Crystal; Symmetry; Functional; Volume per atom [Å³/atom]
Zr4Ru; I4/m; r²SCAN; 21